First-principles data

the reaction Mo(NH3)(PF3)3* → Mo(NH2)(PF3)3* + H* on Mo/N-terminated β-Mo2N(001) by harmonic transition-state theory on optB88-vdW//rev-vdW-DF2 (remark: the same calculation in rev-vdW-DF2 missed its lab check on barriers; only an estimate, as no saddle converged) -> log10(kf/s⁻¹) at 200 °C 7.5, log10(kf/s⁻¹) at 300 °C 8.3, log10(kf/s⁻¹) at 400 °C 8.8, log10 kb (s⁻¹ per site, unit coverages) at 300 °C -3.2
the reaction Rh(C2H4)2(acac)* → Rh(C2H4)(acac)* + C2H4* on Rh(111) precovered with 10.2 Si per nm², 1.57 nm² cell, acac: acetylacetonate by harmonic transition-state theory on RPBE//rev-vdW-DF2 (remark: the surface itself rearranges; a bond is so stretched that an adsorbate may be little more than its pieces; an adsorbed state may be short-lived; no saddle was found on the path; may be too fast, as any rise to the separated fragments isn't counted; further bonds break past the saddle) -> log10(kf/s⁻¹) at 200 °C 13.0, log10(kf/s⁻¹) at 300 °C 13.1, log10(kf/s⁻¹) at 400 °C 13.1
reaction Ni(tmeda)* → Ni* + tmeda* on Si-terminated NiSi2(111) precovered with 5.2 Cl per nm², 1.15 nm² cell, tmeda: tetramethylethylenediamine by harmonic transition-state theory on rev-vdW-DF2 (remark: this method missed its lab check on clean surfaces' barriers) -> log10(kf/s⁻¹) at 200 °C 5.6, log10(kf/s⁻¹) at 300 °C 7.0, log10(kf/s⁻¹) at 400 °C 8.1, log10 kb (s⁻¹ per site, unit coverages) at 300 °C 9.2
dissociation of adsorbed RuOF4 into adsorbed RuF4 and O on F-precovered Ru(0001) (11.8 F atoms per nm²), in-plane cell area 1.02 nm² by harmonic transition-state theory on rev-vdW-DF2 (remark: this method missed its lab check on clean surfaces' barriers; may be too fast, as any rise to the separated fragments isn't counted) -> log10(kf/s⁻¹) at 200 °C -2.5, log10(kf/s⁻¹) at 300 °C -0.4, log10(kf/s⁻¹) at 400 °C 1.1, decadic logarithm of the reactive sticking coefficient at 300 °C in the absence of blocking by the layer -14.5
MoO2(acac)2* → MoO(acac)2* + O* on Mo(110), Zn precoverage 14.3 nm⁻², 1.75 nm² cell, acac: acetylacetonate by harmonic transition-state theory on RPBE//rev-vdW-DF2 (remark: may be too fast, as any rise to the separated fragments isn't counted; the reactant is unbound in this method, so this means little) -> log10(kf/s⁻¹) at 200 °C -10.0, log10(kf/s⁻¹) at 300 °C -6.1, log10(kf/s⁻¹) at 400 °C -3.4
reaction Al(C2H5)2(dmap)* → Al(C2H5)(dmap)* + C2H5* on Al-terminated Ni2Al3(10-11), dmap: 1-dimethylamino-2-propoxide by harmonic transition-state theory on RPBE//rev-vdW-DF2 (remark: no saddle was found on the path) -> log10(kf/s⁻¹) at 200 °C 7.6, log10(kf/s⁻¹) at 300 °C 8.6, log10(kf/s⁻¹) at 400 °C 9.3, log10 kb (s⁻¹ per site, unit coverages) at 300 °C 0.5, log10 of the reactive sticking probability at 300 °C -7.8
Al(N(CH3)2)3(ad) + RuCl2(CO)3(ad) → Al(N(CH3)2)3Cl(ad) + RuCl(CO)3(ad) on RuAl(110) (Al/Ru-terminated) by harmonic transition-state theory on RPBE//rev-vdW-DF2 (remark: the saddle is only one stage's, and another may be higher; a much lower path may exist; DFT didn't follow the whole path) -> log10 of the forward rate constant in site⁻¹ s⁻¹ at 200 °C and unit coverages -18.8, log10 of the forward rate constant in site⁻¹ s⁻¹ at 300 °C and unit coverages -13.2, log10 of the forward rate constant in site⁻¹ s⁻¹ at 400 °C and unit coverages -9.2, log10 kb (s⁻¹ per site, unit coverages) at 300 °C -12.3
reaction Al(C2H5)(CH3)* → Al(C2H5)* + CH3* on Al-terminated D0₂₃-ZrAl3(110) by harmonic transition-state theory on r2SCAN+rVV10//rev-vdW-DF2 (remark: the same calculation in rev-vdW-DF2 missed its lab check on barriers) -> log10(kf/s⁻¹) at 200 °C 12.4, log10(kf/s⁻¹) at 300 °C 12.4, log10(kf/s⁻¹) at 400 °C 12.3, log10 kb (s⁻¹ per site, unit coverages) at 300 °C 10.3
reaction Al(iPr-amd)(CH3)* → Al(CH3)* + iPr-amd* on Al/Cu-terminated η2-CuAl(001) (axes b < c < a), iPr-amd: N,N'-diisopropylacetamidinate by harmonic transition-state theory on RPBE//rev-vdW-DF2 (remark: the barrier may be far too high, as the path may not begin at the reactant's lowest pose) -> log10(kf/s⁻¹) at 200 °C 2.8, log10(kf/s⁻¹) at 300 °C 4.9, log10(kf/s⁻¹) at 400 °C 6.4, log10 kb (s⁻¹ per site, unit coverages) at 300 °C -0.6
dissociation of SiH3N(CH3)2* into N(CH3)2* and SiH3* on the Si-terminated Mo3Si(110) slab precovered by PF3 at 3.7 per nm², lateral cell area: 1.35 nm² by harmonic transition-state theory on rev-vdW-DF2 (remark: this method missed its lab check on clean surfaces' barriers; the layer rearranges into a higher form than its reference, and a lower one may exist; may be too fast, as any rise to the separated fragments isn't counted) -> log10(kf/s⁻¹) at 200 °C -0.5, log10(kf/s⁻¹) at 300 °C 2.1, log10(kf/s⁻¹) at 400 °C 3.9
surface reaction SiHCl3(ads) → SiHCl2(ads) + Cl(ads) on Co/Si-terminated CoSi(100) initially covered with CH2CHCH2 at 3.4 per nm², lateral cell area: 1.17 nm² by harmonic transition-state theory on rev-vdW-DF2 (remark: this method missed its lab check on clean surfaces' barriers; the layer rearranges into a higher form than its reference, and a lower one may exist; the barrier may be too high, as the path starts above the reactants' lowest state; the barrier may be too low, as DFT didn't follow the whole path) -> log10(kf/s⁻¹) at 200 °C 4.7, log10(kf/s⁻¹) at 300 °C 6.1, log10(kf/s⁻¹) at 400 °C 7.0, log10 kb (s⁻¹ per site, unit coverages) at 300 °C 2.9
reaction Mo(C6H6)2* → Mo(C6H6)* + C6H6* on Si-terminated tetragonal MoSi2(112) precovered with 3.6 N(CH3)2 per nm², lateral cell area: 1.65 nm² by harmonic transition-state theory on optB88-vdW//rev-vdW-DF2 (remark: the same calculation in rev-vdW-DF2 missed its lab check on clean surfaces' barriers; the barrier may be too high, as the path starts above the reactants' lowest state; only an estimate, as no saddle converged; may be too fast, as any rise to the separated fragments isn't counted) -> log10(kf/s⁻¹) at 200 °C -10.4, log10(kf/s⁻¹) at 300 °C -6.3, log10(kf/s⁻¹) at 400 °C -3.5, decadic logarithm of the reactive sticking coefficient at 300 °C in the absence of blocking by the layer -15.1
surface step cyclo[CH(SiCl3)CHCHCHCH]* → (Cp)* + SiCl3* on the Si-terminated ZrSi2(021) surface (axes c < a < b) by harmonic transition-state theory on r2SCAN+rVV10//rev-vdW-DF2 (remark: the same calculation in rev-vdW-DF2 missed its lab check on barriers) -> log10(kf/s⁻¹) at 200 °C -7.3, log10(kf/s⁻¹) at 300 °C -3.5, log10(kf/s⁻¹) at 400 °C -0.8, log10 kb (s⁻¹ per site, unit coverages) at 300 °C -8.5, log10 of the reactive sticking probability at 300 °C -8.3
surface reaction CHC(O)CC(O)O_ads → CHC(O)CCO_ads + O_ads on single-crystal Ir(100) by harmonic transition-state theory on optB88-vdW//rev-vdW-DF2 (remark: the same calculation in rev-vdW-DF2 missed its lab check on barriers) -> log10(kf/s⁻¹) at 200 °C 7.0, log10(kf/s⁻¹) at 300 °C 8.1, log10(kf/s⁻¹) at 400 °C 8.8, log10 kb (s⁻¹ per site, unit coverages) at 300 °C 10.3
surface reaction CH3C(CH)(CH3)NH2_ads → CH3C(C)(CH3)NH2_ads + H_ads on single-crystal W(110) by harmonic transition-state theory on rev-vdW-DF2 (remark: this method missed its lab check on barriers) -> log10(kf/s⁻¹) at 200 °C 11.4, log10(kf/s⁻¹) at 300 °C 11.8, log10(kf/s⁻¹) at 400 °C 12.0, log10 kb (s⁻¹ per site, unit coverages) at 300 °C 4.8
the reaction CH3CH2CH3* → CH3CH2CH2* + H* on Al/Cu-terminated θ-CuAl2(101) by harmonic transition-state theory on optB88-vdW//rev-vdW-DF2 (remark: the same calculation in rev-vdW-DF2 missed its lab check on barriers) -> log10(kf/s⁻¹) at 200 °C -4.3, log10(kf/s⁻¹) at 300 °C -1.5, log10(kf/s⁻¹) at 400 °C 0.4, log10 kb (s⁻¹ per site, unit coverages) at 300 °C 0.3, log10 of the reactive sticking probability at 300 °C -13.7
the reaction Ta((CH3)3CN)(N(CH3)2)3(NH3)* → Ta((CH3)3CN)(N(CH3)2)2(NH3)* + N(CH3)2* on N-terminated ε-TaN(10-11) by harmonic transition-state theory on rev-vdW-DF2 (remark: this method missed its lab check on barriers; a pose with a barely broken bond is lower) -> log10(kf/s⁻¹) at 200 °C 12.6, log10(kf/s⁻¹) at 300 °C 12.6, log10(kf/s⁻¹) at 400 °C 12.6
reaction Hf(HN(CH3)2)(NH2)(Cp)* → Hf(NH2)(Cp)* + HN(CH3)2* on Hf/N-terminated HfN(100) by harmonic transition-state theory on optB88-vdW//rev-vdW-DF2 (remark: the same calculation in rev-vdW-DF2 missed its lab check on barriers) -> log10(kf/s⁻¹) at 200 °C 12.6, log10(kf/s⁻¹) at 300 °C 12.8, log10(kf/s⁻¹) at 400 °C 12.9, log10 kb (s⁻¹ per site, unit coverages) at 300 °C 5.2
reaction Al(CH3CH(CH2)CH3)3* → Al(CH3CH(CH2)CH3)2* + CH3CH(CH2)CH3* on Al/Sc-terminated Al3Sc(111) precovered with 2.0 acac per nm², 2.03 nm² cell, acac: acetylacetonate by harmonic transition-state theory on r2SCAN+rVV10//rev-vdW-DF2 (remark: the same calculation in rev-vdW-DF2 missed its lab check on clean surfaces' barriers; the layer rearranges into a higher form than its reference, and a lower one may exist; may be too fast, as any rise to the separated fragments isn't counted) -> log10(kf/s⁻¹) at 200 °C 8.9, log10(kf/s⁻¹) at 300 °C 9.6, log10(kf/s⁻¹) at 400 °C 10.2, decadic logarithm of the reactive sticking coefficient at 300 °C in the absence of blocking by the layer -2.4
the reaction Al(CH3)3* → Al(CH3)2* + CH3* on Al/Rh-terminated RhAl(110) precovered with 7.9 CH3 per nm², 1.01 nm² cell by harmonic transition-state theory on r2SCAN+rVV10//rev-vdW-DF2 (remark: the same calculation in rev-vdW-DF2 missed its lab check on clean surfaces' barriers; an adsorbed state may be short-lived; the barrier may be too high, as the path starts above the reactants' lowest state) -> log10(kf/s⁻¹) at 200 °C -2.3, log10(kf/s⁻¹) at 300 °C -0.2, log10(kf/s⁻¹) at 400 °C 1.2
Si3H8* dissociation into SiH3SiHSiH3* and H* on Si-terminated NbSi2(10-12) with 16.3 preadsorbed F atoms per nm², lateral cell area: 1.53 nm² by harmonic transition-state theory on RPBE//rev-vdW-DF2 (remark: the surface itself rearranges; the layer rearranges into a lower form than its reference; it may split as it lands; the layer has a lower arrangement that the search missed; counts from the reactant's rearranged layer; may include a further rebuilding of the surface; the reactant is unbound in this method, so this means little) -> log10(kf/s⁻¹) at 200 °C -1.5, log10(kf/s⁻¹) at 300 °C 1.0, log10(kf/s⁻¹) at 400 °C 2.7
SiCl3F(a) → SiCl2F(a) + Cl(a) on CoSi2(110)-Co/Si by harmonic transition-state theory on RPBE//rev-vdW-DF2 (remark: the reactant is unbound in this method, so this means little) -> log10(kf/s⁻¹) at 200 °C 4.1, log10(kf/s⁻¹) at 300 °C 5.5, log10(kf/s⁻¹) at 400 °C 6.5
the reaction RuCl4* + H* → RuCl3* + HCl* on Ru/Si-terminated CsCl-type RuSi(110) precovered with 12.3 H per nm², 0.97 nm² cell by harmonic transition-state theory on optB88-vdW//rev-vdW-DF2 (remark: the same calculation in rev-vdW-DF2 missed its lab check on clean surfaces' barriers; the surface itself rearranges; the layer rearranges into a higher form than its reference, and a lower one may exist; may be too fast, as any rise to the separated fragments isn't counted) -> log10 of the forward rate constant in site⁻¹ s⁻¹ at 200 °C and unit coverages 6.1, log10 of the forward rate constant in site⁻¹ s⁻¹ at 300 °C and unit coverages 7.5, log10 of the forward rate constant in site⁻¹ s⁻¹ at 400 °C and unit coverages 8.4
elementary step NiCl2* → NiCl* + Cl* on NiAl(110) (Al/Ni termination, H precoverage 12.8 nm⁻²), lateral cell area: 0.94 nm² by harmonic transition-state theory on RPBE//rev-vdW-DF2 (remark: the layer rearranges into a higher form than its reference, and a lower one may exist; the barrier may be too high, as the path starts above the reactants' lowest state; the saddle has no imaginary mode on a rigid slab) -> log10(kf/s⁻¹) at 200 °C 8.8, log10(kf/s⁻¹) at 300 °C 9.5, log10(kf/s⁻¹) at 400 °C 10.0
SiHCH3(ads) → SiCH3(ads) + H(ads) on NiSi(010) (Ni/Si termination, b < a < c) by harmonic transition-state theory on RPBE//rev-vdW-DF2 (remark: no saddle was found on the path) -> log10(kf/s⁻¹) at 200 °C 11.8, log10(kf/s⁻¹) at 300 °C 12.1, log10(kf/s⁻¹) at 400 °C 12.4, log10 kb (s⁻¹ per site, unit coverages) at 300 °C 10.1
step MoBr2* + H* → MoBr* + HBr* on Mo5Si3(110) with Si termination by harmonic transition-state theory on rev-vdW-DF2 (remark: this method missed its lab check on barriers; no saddle, and the path may rise further) -> log10 of the forward rate constant in site⁻¹ s⁻¹ at 200 °C and unit coverages -11.8, log10 of the forward rate constant in site⁻¹ s⁻¹ at 300 °C and unit coverages -7.2, log10 of the forward rate constant in site⁻¹ s⁻¹ at 400 °C and unit coverages -3.8, log10 kb (s⁻¹ per site, unit coverages) at 300 °C 13.1
the reaction SiF3N(CH3)2* → SiF2N(CH3)2* + F* on Si/Ti-terminated C54-TiSi2(131) (axes a < b < c) by harmonic transition-state theory on optB88-vdW//rev-vdW-DF2 (remark: the same calculation in rev-vdW-DF2 missed its lab check on barriers; DFT didn't follow the whole path) -> log10(kf/s⁻¹) at 200 °C 9.7, log10(kf/s⁻¹) at 300 °C 10.2, log10(kf/s⁻¹) at 400 °C 10.5, log10 kb (s⁻¹ per site, unit coverages) at 300 °C -2.4, log10 of the reactive sticking probability at 300 °C 0.0
SiH2I2* → SiHI2* + H* on Si-terminated tetragonal WSi2(112) with 14.5 preadsorbed Si atoms/nm², lateral cell area: 1.24 nm² by harmonic transition-state theory on RPBE//rev-vdW-DF2 (remark: the surface itself rearranges; the layer rearranges into a lower form than its reference; an adsorbed state may be short-lived; the search may have missed a lower arrangement of the layer; the reactant is unbound in this method, so this means little) -> log10(kf/s⁻¹) at 200 °C 7.7, log10(kf/s⁻¹) at 300 °C 8.5, log10(kf/s⁻¹) at 400 °C 9.1
reaction Ni(CH2CCH2)(Cp)* → Ni(Cp)* + CH2CCH2* on Ni-terminated δ-Ni2Si(100) (axes b < a < c) by harmonic transition-state theory on r2SCAN+rVV10//rev-vdW-DF2 (remark: the same calculation in rev-vdW-DF2 missed its lab check on barriers; an adsorbate's ring lies on the surface, and has nearly left its metal) -> log10(kf/s⁻¹) at 200 °C 9.7, log10(kf/s⁻¹) at 300 °C 10.3, log10(kf/s⁻¹) at 400 °C 10.7
surface reaction CH3N(CH)CH2CN(CH)CH3_ads → CH3N(C)CH2CN(CH)CH3_ads + H_ads on single-crystal Co(0001) by harmonic transition-state theory on r2SCAN+rVV10//rev-vdW-DF2 (remark: the same calculation in rev-vdW-DF2 missed its lab check on barriers; its magnetic state may differ from rev-vdW-DF2's; the program warned about an electronic state) -> log10(kf/s⁻¹) at 200 °C 12.8, log10(kf/s⁻¹) at 300 °C 13.0, log10(kf/s⁻¹) at 400 °C 13.1, log10 kb (s⁻¹ per site, unit coverages) at 300 °C 7.4